DFT results

Q: What does ωB97X-D3(BJ) give for the protolytic elimination of HCl from HfHCl$_{3}$ + H$_{2}$ to form HfH$_{2}$Cl$_{2}$ in the gas phase?
A: The Hf-Cl distance (reacting bond in the first reactant) is 2.32 Å, the Hf-Cl Mayer bond order (reacting bond in the first reactant) is 1.16, the Hirshfeld charge on the Hf in the first reactant is 0.66 e, the H-H distance (reacting bond in the second reactant) is 0.76 Å and the H-H Mayer bond order (reacting bond in the second reactant) is 1.00.